Computed values

According to HSE06+D3(BJ)//r2SCAN+rVV10, a 4-atom Ir cluster on monolayer WS2 (lowest form found, unreacted with the surface) (remark: the same calculation in r2SCAN+rVV10 missed its lab check; rests on an intact structure that is metastable against reacting with the surface) has a splitting energy into 2-atom + 2-atom adsorbed clusters of 3.71 eV.
At the HSE06+D3(BJ)//r2SCAN+rVV10 level, a 4-atom tantalum nucleus on the clean AlN(10-10) surface (minimum-energy configuration found, non-reacted with the surface) (remark: the same calculation in r2SCAN+rVV10 missed its lab check; rests on an intact structure that is metastable against reacting with the surface; the program warned about an electronic state; the flat form isn't level) shows a splitting energy into 2-atom + 2-atom adsorbed clusters of 3.69 eV.
At the HSE06+D3(BJ)//r2SCAN+rVV10 level, a 4-atom In cluster on a free monolayer of MoS2, with one top S in 16 missing (lowest form found, unreacted with the surface) (remark: the same calculation in r2SCAN+rVV10 missed its lab check; each separated part has a vacancy of its own; the flat form isn't level) shows a splitting energy into 2-atom + 2-atom adsorbed clusters of -0.80 eV.